| Formula | System | Method | Remark | Rh 3d5/2 core-level binding energy relative to EF (calibrated against one experimental peak) [eV] | Binding energy offset of the rhodium 3d5/2 photoemission peak from the substrate's own peak [eV] | Initial-state contribution to the Rh 3d5/2 core-level shift relative to the substrate peak [eV] | Final-state (screening) contribution to the Rh 3d5/2 binding energy shift from the substrate line [eV] |
|---|---|---|---|---|---|---|---|
| bare Rh(111) | surface Rh atom (bonded to 9 Rh, and to N and Hf of the adsorbate; 0.2 Å above the adsorbate-free surface's top heavy atom; one of 3 alike) beside intact adsorbed Hf(NMe2)4, coverage 1.01 per nm² | r2SCAN ΔSCF on r2SCAN+rVV10 geometries | its lab check passed, but had no case like this | 307.19 | -0.03 | -0.23 | 0.20 |